Calculated properties

r2SCAN+D3(BJ) gives C2Br6Zn in P21/c (at 2 GPa) an average volume per atom of 25.3 Å³ per atom.
MACE-MPA-0 (machine-learned potential) predicts that rhombohedral MgLu2SiO6 in R-3, #148 has a lowest ω_opt(Γ) (< 0 if imaginary) of 91.29 1/cm.
HSE06 predicts that trigonal Ag2Ni in P-3m1, #164 has a calculated band gap Eg of 0.00 eV.
PET-OMat-S (machine-learned potential) predicts that tetragonal SrMg2Cu2 in I4/mmm, #139 has a bulk modulus B0 of 41 GPa.
PET-MAD-S 1.6 (machine-learned potential) gives orthorhombic HfPtGe in Pnma, #62 an average volume per atom of 16.8 Å³ per atom.
PBEsol gives rhombohedral Ta5C3P2 in R-3m, #166 an average volume per atom of 12.7 Å³ per atom.
HSE06 gives Mo5Ni in C2/m a calculated band gap Eg of 0.00 eV.
r²SCAN predicts that cubic Lu3ScSb4 in Pm-3m, #221 (ε = +3% along [111], all other strain components zero) has a σ (uniaxial, tension positive) of 2.824 GPa.
LDA gives PtNO2F6 in Cmmm (at 4 GPa) a density of states within about 0.2 eV of the Fermi energy of 0.821 states/eV per atom and a largest on-site spin moment of 0.000 μ_B.
HSE06+D3(BJ) gives rhombohedral Ga4Te2SeS in R3m, #160 a calculated band gap Eg of 1.20 eV.
PBEsol predicts that orthorhombic Ta3Re4Si in Pmmm, #47 (lattice parameters set to V3Re4Si values) has a density of states within about 0.2 eV of the Fermi energy of 0.456 states/eV per atom.
r2SCAN+D3(BJ) predicts that orthorhombic C6H11AuCl2S3 in P212121, #19 (under uniaxial strain of +2% in the [001] direction) has a hole effective mass (harmonic mean over directions) of 4.943 m_e, an E(ε) − E(0) of 0.262 meV atom⁻¹ and a σ (uniaxial, tension positive) of 0.331 GPa.
rMS-RPBEl gives Ni7Ga in I4/mmm (remark: doubtful: it includes the strain energy of another functional's geometry) an E_form of -0.15 eV/atom.
rVV10 predicts that C5H4F2OS2 in C2/c (+0.5% biaxial strain in the (100) plane) has an average volume per atom of 12.7 Å³ per atom.
HSE06 predicts that tetragonal HgTa2O6 in P42/mnm, #136 has an E_form of -2.34 eV/atom.
HSE06 predicts that monoclinic MgV2P2O10 in C2/m, #12 (under uniaxial strain of +1% in the [010] direction) has a first-shell V bond distance (max.) of 1.595 Å and a mean ε_trans of -0.185 %.
rVV10 gives Mn5Si2Al in I4/mmm (on the lattice of Mn5Ga2Al) a net spin moment of 1.03 Bohr magnetons per atom.
PBEsol predicts that trigonal BaZnBiH in P3m1, #156 has a c33 of 52.15 GPa, a c44 of 32.10 GPa, a ν_VRH of 0.215, a polycrystalline P-wave velocity of 3.334 km/s, a polycrystalline transverse sound velocity of 2.009 km/s and a θD from elastic constants of 230.6 K.
r2SCAN0 predicts that tetragonal FrLiHgS2 in I-4m2, #119 (lattice parameters set to FrLiHgSe2 values) has a calculated minimum direct band gap of 2.681 eV and an optical transition energy (median) of 7.437 eV.
HSE06 predicts that tetragonal silver gallium selenide in P42/m, #84 has a crystallographic density Dx of 3.999 g/cm3, an average nearest-neighbor distance ⟨dNN⟩ of 2.451 Å, a cell parameter a of 6.642 Å, a c of 6.316 Å and an average Ag-site bond length (2 nearest neighbors) of 2.499 Å. Measurements on AgGaSe2 (chalcopyrite, I-42d) find a density of 5.84 g/cm³ (X-ray).
PBEsol gives rhombohedral RuCo3Ag in R3m, #160 a net spin moment of 0.94 Bohr magnetons per atom.
PBEsol predicts that BaSrO2 in P-6m2 (+2% uniaxial strain along [11-20], other dimensions held) has a static εr of 20.1.
r2SCAN+rVV10 gives trigonal Al4NP2Sb in P3m1, #156 (lattice parameters set to Ga4NP2Sb values) a calculated band gap Eg of 0.00 eV.
MACE-MPA-0 (machine-learned potential) gives TaNb2Si2 in P4/mbm (-0.8% biaxial strain in the (110) plane) an average volume per atom of 15.5 Å³ per atom.
LDA predicts that cubic BrI in F-43m, #216 has a density of states within about 0.2 eV of the Fermi energy of 2.561 states/eV per atom and a mean Fermi speed of 2.133 10⁵ m/s.
HISS gives hexagonal FePdNi in P-6m2, #187 a density of states within about 0.2 eV of the Fermi energy of 0.202 states/eV per atom, a spin polarization near EF of 5.19 %, a largest on-site spin moment of 3.404 μ_B and an energy relative to the C2/m phase of 140.8 meV atom⁻¹.
r2SCAN+rVV10 gives trigonal HfPtS3Te in P3m1, #156 an electron effective mass of 0.64 m_e.
PET-OMat-S (machine-learned potential) gives tetragonal Pu2Pt2Pb in P4/mbm, #127 an E_form of -0.77 eV/atom.
HSE06+D3 predicts that C5FeO5 in C2/c (at 1.5 GPa) has a calculated minimum direct band gap of 4.843 eV.
HSE06 gives tetragonal Ca3AsBrCl2 in P4/mmm, #123 (lattice parameters set to Ca3PBrCl2 values) a bulk modulus B0 of 44 GPa.
HSE06+D3(BJ) gives monoclinic Hf2Zr2Se7Te in Cm, #8 (at a pressure of 3 GPa) an average volume per atom of 22.9 Å³ per atom.
HSE06 gives orthorhombic V11Co in Immm, #71 (under uniaxial strain of -2.4% in the [001] direction) an average volume per atom of 12.6 Å³ per atom.